Calculated properties

rutile vanadium dioxide, (1 0 0) slab, 6.8 Å film
functional: PBEsol+U
density of states within about 0.2 eV of the Fermi level: 0.241 states/eV per atom
spin polarisation near the Fermi level: 100 %
largest spin moment on one atom: 1.676 μB

SrCa2Zn2 (I4/mmm), (1 0 0) slab, 9.8 Å film
functional: DFT-LDA
density of states within about 0.2 eV of the Fermi level: 0.897 states/eV per atom

Ta6Nb (C2/m), (1 0 0) slab, 10.3 Å film
functional: BEEF-vdW
density of states within about 0.2 eV of the Fermi level: 1.300 states/eV per atom

Hf2Zr3Se7Te3 (Cm), sheet, 2 layers
functional: DFT-LDA
density of states within about 0.2 eV of the Fermi level: 0.191 states/eV per atom

Mg3Y2Co2 (Cmmm), (100) surface, 5.6 Å film
functional: HISS
density of states within about 0.2 eV of the Fermi level: 0.595 states/eV per atom

CoAg3Zn4 (P4/mmm)
functional: HISS
density of states within about 0.2 eV of the Fermi level: 0.214 states/eV per atom

ordered CoGa0.75Al0.25 (P4/mmm), (1 1 0) slab, 6.0 Å film
functional: DFT (PBEsol)
density of states within about 0.2 eV of the Fermi level: 0.980 states/eV per atom

VIr8Ni2 (C2/m), (1 0 0) slab, 13.0 Å film
functional: r2SCAN meta-GGA
density of states within about 0.2 eV of the Fermi level: 1.006 states/eV per atom

U2RhC2 (I4/mmm), (0 0 1) slab, 6.2 Å film
functional: r2SCAN meta-GGA
remark: doubtful: the cell isn't fully relaxed
density of states within about 0.2 eV of the Fermi level: 1.330 states/eV per atom
spin polarisation near the Fermi level: 88.53 %
largest spin moment on one atom: 1.626 μB

HfZr4Zn (P4/mmm), (1 1 0) slab, 4.4 Å film
functional: r2SCAN meta-GGA
density of states within about 0.2 eV of the Fermi level: 1.268 states/eV per atom

Sc4FeBi (C2/c), (0 0 1) slab, 7.7 Å film
functional: r²SCAN+SOC
density of states within about 0.2 eV of the Fermi level: 0.958 states/eV per atom

YZrSe3 (P21/m), (010) surface, 5.7 Å film
functional: r2SCAN meta-GGA
density of states within about 0.2 eV of the Fermi level: 0.434 states/eV per atom

IrIn2O6 (P42/mnm), (0 0 1) slab, 4.9 Å film
functional: r2SCAN meta-GGA
density of states within about 0.2 eV of the Fermi level: 0.180 states/eV per atom
spin polarisation near the Fermi level: 23.94 %
largest spin moment on one atom: 1.173 μB

YHfNi (P4/nmm)
functional: r²SCAN+rVV10
density of states within about 0.2 eV of the Fermi level: 0.939 states/eV per atom

Ti2Mo2N3 (I4/mmm), (1 0 0) slab, 8.4 Å film
functional: DFT (PBEsol)
density of states within about 0.2 eV of the Fermi level: 0.499 states/eV per atom

Sc3AuIn2 (P4/mmm), (1 0 1) slab, 12.7 Å film
functional: r2SCAN meta-GGA
density of states within about 0.2 eV of the Fermi level: 0.632 states/eV per atom